[HSE06] c-indium oxide, Cr at the In position, charge +2, spin 1/2, on the In site with 6 O at a mean 2.19 Å, about C2 symmetry, nucleus: In with 6 O at 2.10 to 2.47 Å, 3.46 Å from the atom with the most spin, mean of 2 alike (remark: the isotropic part lacks core polarization): indium-115 isotropic HFC constant = 38.3 MHz, ¹¹⁵In anisotropic HF coupling A_aniso (A∥ = A_iso + 2A_aniso) = 1.10 MHz